Simulation summary

Crystal	Space group	Case	Theory	Remark	Shortest O nearest-neighbour distance [Å]	Longest O bond length in the first coordination shell [Å]
tungsten titanium oxide (WTi3O8)	Cm	-	DFT-LDA	-	1.872	2.121
gold chromium gallium oxide (AuCr2GaO4)	C2/m	-	DFT (PBEsol)	not the ground state	1.950	2.127
LaLuO3	P21/m	-	DFT (PBEsol)	-	2.180	2.591
GaNbO4	C2/m	-	DFT (PBEsol)	-	1.798	2.178
cadmium tin oxide (CdSnO3)	C2/m	-	DFT (PBEsol)	-	1.968	2.218
TiSiO4	P2	-	DFT (PBEsol)	-	1.626	1.814
LiGeTaO5	C2/c	-	DFT (PBEsol)	-	1.754	1.978
AgNO2	Imm2	uniaxial strain ε = +2.4% along [100]	r2SCAN+D3(BJ)	doubtful	1.251	1.251
Cu3In2AlO6	C2/m	-	DFT (PBEsol)	-	1.805	2.178
YScTa2O8	C2	-	DFT (PBE)	-	1.883	1.974
thortveitite-type Cd2As2O7	-	-	DFT (PBE)	-	1.705	1.764
monoclinic InGaO3	C2/m	-	DFT (PBE)	-	1.850	1.898
NbVO5	Cm	-	DFT (PBEsol)	-	1.591	2.161
sodium tin tungsten oxide (Na6SnWO8)	P2	-	DFT (PBEsol)	-	1.846	2.388
SnGe3O8	C2/m	-	DFT (PBE)	-	1.896	2.080
θ-Al2O3	-	-	DFT (PBEsol)	-	1.762	2.000
indium copper oxide (InCuO)	C2/c	-	r2SCAN meta-GGA	-	1.815	1.819
Sn3GeO8	P2	-	DFT (PBEsol)	-	1.886	2.158
NiWO4	P2/c	-	r2SCAN meta-GGA	-	1.812	2.117
TaVO5	Pm	-	r2SCAN meta-GGA	doubtful	1.655	2.184
manganese zinc oxide (Mn4ZnO8)	C2/m	-	DFT (PBE)	-	1.912	2.195
tantalum vanadium molybdenum oxide (TaVMoO8)	Cm	-	r2SCAN meta-GGA	-	1.607	2.108
tantalum niobium oxide (TaNbO5)	Pm	-	DFT (PBEsol)	-	1.868	2.160
2H-CuInO2	P63/mmc	under biaxial strain of -3.6% in the (0001) plane	DFT (PBEsol)	doubtful	1.843	1.843